Simulation summary

According to DFT-PBEsol, triclinic Ni1 O6 Ta2 in P-1 (+2% equibiaxial strain in (001)) has a longest distance from Ta to its first shell of neighbours of 2.289 Å and a strain normal to the (001) plane of -1.460 %.

According to DFT-r2SCAN, Ta2O5 in Pmm2 has a longest distance from Ta to its first shell of neighbours of 2.386 Å.

According to DFT-PBE, orthorhombic C5 Nb1 Ta3 Ti1 in Imm2 (+1.5% uniaxial strain parallel to [001]) has a longest distance from Ta to its first shell of neighbours of 2.253 Å and a mean transverse strain of -0.337 %.

According to DFT-PBEsol, orthorhombic As1 O4 Ta1 in Cmmm (at 4.5 gigapascals) has a longest distance from Ta to its first shell of neighbours of 2.013 Å and a change in volume of -2.520 %.

According to DFT-PBE, TaNbMo2As4 in Pm (-1.2% biaxial strain in the (001) plane) has a longest distance from Ta to its first shell of neighbours of 2.778 Å and a strain normal to the (001) plane of 1.191 %.

According to DFT-r2SCAN, orthorhombic Si4 Ta1 Ti3 in Pmmm (at 1.5 gigapascals) has a longest distance from Ta to its first shell of neighbours of 2.881 Å and a change in volume of -1.047 %.

At the DFT-r2SCAN level, Ta2W2Mo3 in C2/m (-2.4% biaxial strain in the (001) plane) shows a longest distance from Ta to its first shell of neighbours of 2.866 Å and a strain normal to the (001) plane of 3.083 %.

At the DFT-r2SCAN level, monoclinic C4 Nb3 Ta1 in C2/m (at 4.5 gigapascals) shows a longest distance from Ta to its first shell of neighbours of 2.217 Å and a change in volume of -1.361 %.

At the DFT-PBEsol level, monoclinic N5 Nb2 Ta2 V1 in C2/m (at 3 gigapascals) shows a longest distance from Ta to its first shell of neighbours of 2.178 Å and a change in volume of -0.886 %.

According to DFT-PBEsol, orthorhombic Co2 Rh2 Ru2 Ta1 Ti1 in Pmmm (-2.4% equibiaxial strain in (001)) has a longest distance from Ta to its first shell of neighbours of 2.688 Å and a strain normal to the (001) plane of 2.706 %.

According to DFT-PBE, orthorhombic Br1 N1 Ta1 in Cmmm (at 4 gigapascals) has a longest distance from Ta to its first shell of neighbours of 2.077 Å and a change in volume of -2.925 %.

According to DFT-r2SCAN, orthorhombic Nb1 Si4 Ta3 in Pmmm (remark: doubtful) has a longest distance from Ta to its first shell of neighbours of 3.219 Å.

According to DFT-r2SCAN, orthorhombic N3 Nb1 Ta1 Ti1 in Imm2 (+1.2% equibiaxial strain in (010)) has a longest distance from Ta to its first shell of neighbours of 2.202 Å and a strain normal to the (010) plane of -0.556 %.

At the DFT-PBEsol level, TaNbAsP in Cm (+0.75% uniaxial strain along [010]) shows a longest distance from Ta to its first shell of neighbours of 2.622 Å and a mean transverse strain of -0.252 %.

At the DFT-PBE level, orthorhombic Ge2 Si2 Ta1 Ti3 in Pmmm (-3% equibiaxial strain in (100)) shows a longest distance from Ta to its first shell of neighbours of 2.911 Å and a strain normal to the (100) plane of 3.021 %.

According to DFT-PBE, orthorhombic Nb1 O10 Ta2 V1 in Amm2 has a longest distance from Ta to its first shell of neighbours of 2.037 Å.

At the DFT-PBE level, Ta2ZnSn in Pmmm shows a longest distance from Ta to its first shell of neighbours of 3.005 Å.